| compound | space group | case | theory | density of states N(E) averaged over approximately EF ± 0.4 eV [states/eV per atom] |
|---|---|---|---|---|
| Ti7WCu8 | Amm2, No. 38 | neutral point defect V_Ti (site 2 of 5), 32-atom simulation cell | DFT (LDA) | 0.792 |